Calculated properties

Compound  Symmetry  Case  Theory  Result  lab value
WCrGe2Si2  Amm2  +1% biaxial strain in the (001) plane  GGA-PBE  length of lattice vector a 4.616 Å; length of lattice vector b 4.619 Å; lattice constant c 7.926 Å; ρ_calc 8.592 g cm⁻³; mean nearest-neighbour (NN) spacing 2.590 Å; shortest W–neighbor distance in the first coordination shell 2.623 Å  -
rhombohedral BiFe₂AlO₆  R3, rhombohedral  -  r²SCAN  length of lattice vector a 5.217 Å; lattice constant c 13.95 Å; ρ_calc 6.725 g cm⁻³; mean nearest-neighbour (NN) spacing 1.970 Å  -
trigonal ordered Sn₀.₅Ge₀.₅Se₂  P-3m1, trigonal  uniaxial strain ∥ [0001]: +2.4%  r2SCAN+D3(BJ)  length of lattice vector a 3.706 Å; lattice constant c 12.64 Å; ρ_calc 5.604 g cm⁻³; mean nearest-neighbour (NN) spacing 2.637 Å; shortest Sn–neighbor distance in the first coordination shell 2.682 Å; longest Sn–X distance (X = first-shell neighbor) 2.682 Å  -
triclinic ordered ZrBr₂.₅Cl₁.₅  P1, triclinic  +2.4% isotropic strain within the (010) plane  PBE+D3(BJ)  length of lattice vector a 6.522 Å; length of lattice vector b 6.479 Å; lattice constant c 7.948 Å; ρ_calc 3.569 g cm⁻³; mean nearest-neighbour (NN) spacing 2.495 Å; shortest Cl–neighbor distance in the first coordination shell 2.332 Å  -
orthorhombic Ru₂RhCo  Pmm2, orthorhombic  +2% isotropic strain within the (001) plane  GGA-PBEsol  length of lattice vector a 2.719 Å; length of lattice vector b 4.247 Å; lattice constant c 4.509 Å; ρ_calc 11.61 g cm⁻³; mean nearest-neighbour (NN) spacing 2.593 Å; shortest Co–neighbor distance in the first coordination shell 2.587 Å  -
SrSnO3  P4/mbm  +0.8% biaxial strain in the (001) plane  GGA-PBE  length of lattice vector a 5.791 Å; lattice constant c 4.158 Å; ρ_calc 6.058 g cm⁻³; mean nearest-neighbour (NN) spacing 2.195 Å; shortest Sr–neighbor distance in the first coordination shell 2.635 Å; longest Sr–X distance (X = first-shell neighbor) 2.895 Å  unstrained SrSnO3 (orthorhombic, Pnma): density = 6.56 g/cm³ (powder, X-ray density)
Sc3In2N5  C2/m  -0.75% uniaxial strain along [001]  GGA-PBE  length of lattice vector a 10.68 Å; length of lattice vector b 3.265 Å; lattice constant c 7.897 Å; ρ_calc 5.999 g cm⁻³; mean nearest-neighbour (NN) spacing 2.251 Å; shortest N–neighbor distance in the first coordination shell 2.226 Å  -
monoclinic Sn₂Si₄C₅Ge  Cm, monoclinic  -  r²SCAN  length of lattice vector a 12.64 Å; length of lattice vector b 3.342 Å; lattice constant c 8.066 Å; ρ_calc 4.891 g cm⁻³; mean nearest-neighbour (NN) spacing 1.963 Å; lattice parameter β (conventional cell) 105.9 °  -
InBr3  -  sheet  GGA-PBEsol  length of lattice vector a 6.759 Å; mean nearest-neighbour (NN) spacing 2.687 Å; distance between the outermost atomic planes 3.109 Å  -
orthorhombic YAgSTe  Pmm2, orthorhombic  -1% isotropic strain within the (001) plane  r²SCAN  length of lattice vector a 4.381 Å; length of lattice vector b 5.105 Å; lattice constant c 4.586 Å; ρ_calc 5.771 g cm⁻³; mean nearest-neighbour (NN) spacing 2.663 Å; shortest Ag–neighbor distance in the first coordination shell 2.583 Å  -
CdMnTe2  I-42d  -  GGA-PBE  length of lattice vector a 6.465 Å; lattice constant c 12.85 Å; ρ_calc 5.228 g cm⁻³; mean nearest-neighbour (NN) spacing 2.757 Å  -
tetragonal In₅GaAs₆  P-4m2, tetragonal  1 GPa  r²SCAN  length of lattice vector a 4.242 Å; lattice constant c 18.04 Å; ρ_calc 5.593 g cm⁻³; mean nearest-neighbour (NN) spacing 2.589 Å; shortest In–neighbor distance in the first coordination shell 2.620 Å; longest In–X distance (X = first-shell neighbor) 2.626 Å  -